Task: estimate the r2SCAN+rVV10 result for a free-standing (110) film of 16 cation layers cut from zinc blende (F-43m) AlN (indexed with a = 4.4 Å, b = 4.4 Å, c = 4.4 Å, no adsorbates) (remark: not checked against measurements).
Answer: mean cation–anion bond length in cation layer 1 (numbered from the surface, average of the two faces) 1.801 Å, mean cation–anion bond length in cation layer 2 (numbered from the surface, average of the two faces) 1.885 Å, mean cation–anion bond length in cation layer 3 (numbered from the surface, average of the two faces) 1.894 Å, mean cation–anion bond length in cation layer 4 (numbered from the surface, average of the two faces) 1.889 Å, mean cation–anion bond length in cation layer 5 (numbered from the surface, average of the two faces) 1.889 Å and mean cation–anion bond length in cation layer 6 (numbered from the surface, average of the two faces) 1.889 Å

Task: estimate the r2SCAN+rVV10 result for a free-standing (101) film of 7 cation layers cut from polar orthorhombic (Pca21) ZrO2 (polar axis c, bare) (remark: not checked against measurements; it may have no barrier to the lower form; only metastable).
Answer: layer-averaged bond length for cation layer 1 (layer 1 at the positive polar face) 2.039 Å, layer-averaged bond length for cation layer 2 (layer 1 at the positive polar face) 2.130 Å, layer-averaged bond length for cation layer 3 (layer 1 at the positive polar face) 2.128 Å, layer-averaged bond length for cation layer 4 (layer 1 at the positive polar face) 2.129 Å, layer-averaged bond length for cation layer 5 (layer 1 at the positive polar face) 2.145 Å and layer-averaged bond length for cation layer 6 (layer 1 at the positive polar face) 2.121 Å